Simulation summary

Formula	System	Functional	Remark	Result
Si3Ge in the P-4m2 structure with 3.12% substitution of Ge by In (3.8×10²⁰ cm⁻³)	long-range-ordered alloy, regularly spaced neutral dopants, constrained to the pristine r2SCAN cell, no SO coupling	r2SCAN meta-GGA	the same calculation in HSE06 missed its lab check	hole optical mass from rigid-band filling of the pure host to the same carrier concentration 0.324 m0; rigid-band unscreened plasma energy of the pristine host at equal hole density 1.27 eV
BP (F-43m) with S on 6.25% of the P sites (2.7×10²¹ cm⁻³)	periodic array of neutral dopants, at the undoped r2SCAN lattice, no spin-orbit coupling	HSE06 on r2SCAN geometries	this method missed its lab check	optical effective mass of the undoped host in the rigid-band approximation at the same electron concentration 0.433 m0; ħω_p (unscreened, undoped host in the RBA, equal electron density) 2.92 eV
GaAlAs2 in the P-4m2 structure with 3.12% substitution of As by Si (6.8×10²⁰ cm⁻³)	long-range-ordered alloy, regularly spaced neutral dopants, constrained to the pristine r2SCAN cell, no SO coupling	TASK on r2SCAN geometries	the same calculation in HSE06 missed its lab check	hole optical mass from rigid-band filling of the pure host to the same carrier concentration 0.479 m0; rigid-band unscreened plasma energy of the pristine host at equal hole density 1.40 eV
α-Ga2O3 (R-3c) with Ce/(Ce+Ga) = 3.12% (1.3×10²¹ cm⁻³)	neutral dopants in a periodic supercell, undoped r2SCAN lattice parameters, without SOC	r2SCAN meta-GGA	the same calculation in HSE06 missed its lab check; dopant states pin the Fermi level, so the carrier count is an estimate	optical effective mass of the undoped host in the rigid-band approximation at the same electron concentration 0.324 m0; ħω_p (unscreened, undoped host in the RBA, equal electron density) 1.10 eV
InAlP2 (P-4m2) with Mg on 12.5% of the In sites (1.4×10²¹ cm⁻³)	ordered alloy, periodic array of neutral dopants, at the undoped r2SCAN lattice, no spin-orbit coupling	r2SCAN meta-GGA	the same calculation in HSE06 missed its lab check	hole optical mass from rigid-band filling of the pure host to the same carrier concentration 0.694 m0; rigid-band unscreened plasma energy of the pristine host at equal hole density 1.64 eV
cubic SrTiO3 (Pm-3m) containing 2.1×10²¹ cm⁻³ substitutional Y on Sr sites (12.5% site fraction)	neutral dopants in a periodic supercell, undoped r2SCAN lattice parameters, without SOC	LAK on r2SCAN geometries	the same calculation in HSE06 missed its lab check; forms that distort the whole host were lower	optical effective mass of the undoped host in the rigid-band approximation at the same electron concentration 0.818 m0; ħω_p (unscreened, undoped host in the RBA, equal electron density) 1.88 eV
heavily germanium-doped AlAs (F-43m, 1.4×10²¹ dopant atoms/cm³ on 6.25% of the arsenic sites)	neutral dopants in a periodic supercell, undoped r2SCAN lattice parameters, without SOC	r2SCAN meta-GGA	the same calculation in HSE06 missed its lab check	hole optical mass from rigid-band filling of the pure host to the same carrier concentration 0.578 m0; rigid-band unscreened plasma energy of the pristine host at equal hole density 1.80 eV
α-Ga2O3 (R-3c) with Ge/(Ge+Ga) = 6.25% (2.6×10²¹ cm⁻³)	neutral dopants in a periodic supercell, undoped r2SCAN lattice parameters, without SOC	LAK on r2SCAN geometries	the same calculation in HSE06 missed its lab check	optical effective mass of the undoped host in the rigid-band approximation at the same electron concentration 0.533 m0; ħω_p (unscreened, undoped host in the RBA, equal electron density) 2.59 eV